Calculations on CdSnF6 in P312 (on the lattice of MgSnF6) with GGA-PBEsol yield a calculated VBM–CBM gap of 3.77 eV.
With HSE, we obtain for CaYPdAg in F-43m, no. 216 a softest optical mode frequency at q = 0 (negative if unstable) of 60.98 1/cm.